Calculated properties

PBEsol predicts that LiPdCu6 (space group P4/mmm) (1 + 1 superlattice) has a formation energy of -0.1 eV per atom.

BEEF-vdW predicts that NaSbSe2 (space group R-3m) has a formation energy of -0.7 eV per atom.